AlScYN3 in No. 12 was studied in r2SCAN, where its harmonic average of the effective mass of holes over crystal directions equals 0.424 mₑ.
Within rev-vdW-DF2, InB7N8 in No. 35 (P = 4 GPa) is found to have an a of 5.318 Å, a b lattice parameter of 11.91 Å, a lattice constant c of 4.572 Å, a ρ of 3.468 g/cm³, an average nearest-neighbor distance of 1.491 Å and a smallest first-neighbour distance of boron of 1.369 Å.
3R-WSe2 in No. 160 (P = 2 GPa) was studied in PBE+D3(BJ), where its a equals 3.263 Å, its lattice constant c equals 18.68 Å, its ρ equals 9.883 g/cm³, its average nearest-neighbor distance equals 2.526 Å, its smallest first-neighbour distance of selenium equals 2.526 Å and its maximum distance from Se to its first-shell neighbors equals 2.528 Å. When WSe2 (P63/mmc) at ambient pressure is measured, the density is 9.32 g/cm³.
Within LDA+SOC, HfSeTe in No. 187 (fixed MoSeTe cell) is found to have an electronic density of states near the Fermi level (within about 0.2 eV) of 0.686 states/eV per atom.
CuPt-ordered GaP0.5As0.5 was studied in PBEsol, where its isotropic aggregate VS equals 3.173 km s⁻¹ and its elastic-constant Debye temperature TD equals 377.7 K.
Within LDA, Sc3AlO6 in R3 (on the lattice of Ga3AlO6) is found to have a calculated minimum direct band gap of 4.730 eV.
Within PBE, ordered Sn0.2Ge0.4Si0.4 in No. 160 (P = 4 GPa) is found to have an a of 4.042 Å, a lattice constant c of 49.53 Å, a ρ of 4.552 g/cm³, an average nearest-neighbor distance of 2.422 Å, a smallest first-neighbour distance of germanium of 2.376 Å and a maximum distance from Ge to its first-shell neighbors of 2.631 Å.
CdGeP2 in No. 160 (P = 12 GPa) was studied in LDA, where its electronic density of states near the Fermi level (within about 0.2 eV) equals 0.260 states/eV per atom and its average Fermi velocity equals 4.260 10⁵ m/s.
ordered KAlS0.5Se1.5 in No. 156 (fixed Tl2Al2SSe3 cell) was studied in HSE06, where its calculated minimum direct band gap equals 0.727 eV.
KH2PO3S in No. 8 ((010) plane strained biaxially by +1%) was studied in PBEsol, where its static relative permittivity equals 7.0.
KLaZr2O6 in Fm-3m was studied in SevenNet-l3i5 (machine-learned potential), where its ΔEf equals -3.03 eV per atom.
Mo2TiNbTe8 in No. 25 was studied in rVV10, where its cell volume per atom equals 27.2 Å^3/atom.
FePdB2 in Amm2 was studied in PBE, where its electronic density of states near the Fermi level (within about 0.2 eV) equals 0.391 states/eV per atom, its average Fermi velocity equals 3.629 10⁵ m/s, its spin polarization P close to the Fermi level equals -15.65 % and its max. atomic spin moment ms equals 1.531 μ_B.
B3NP2 in No. 156 (uniaxial strain ∥ [11-20]: +1.5%) was studied in PBE, where its effective mass of electrons equals 0.29 mₑ.
Within PBE, TiCsCl3 in No. 194 is found to have an a of 7.641 Å, a lattice constant c of 5.656 Å, a ρ of 3.334 g/cm³ and an average nearest-neighbor distance of 2.750 Å.
Fe7Co6Ni in P2/m was studied in MEAM (force field), where its cell volume per atom equals 11.6 Å^3/atom.